Simulation summary

Sc3Ni2Sn4 in C2/m by r2SCAN -> small-sphere absorption in water over the 400–700 nm range 12 μm²/μm³, small-sphere absorption in water over the 700–1350 nm range 5.7 μm²/μm³